Formula; Space group; System; Functional; Remark; Surface formation energy [J/m^2]
Sc3Te4; C2/m; (110) surface, 3.9 Å film; HSE12; doubtful: it includes the strain energy of another functional's geometry; 0.49
Mg3MnO4(100); #139; thickness t = 8.5 Å; DFT (PBEsol); not the ground state; 0.88